When WV3Se6Te2 (P3m1, #156) (at the lattice parameters of WMo3Se6Te2) is calculated with rev-vdW-DF2, the magnetic moment per atom is 0.2 μ_B/atom.
We ran PET-OMAD-S (machine-learned potential) on MoAl2 (I41/amd, #141) and found that its volume per atom is 15 Å³/atom.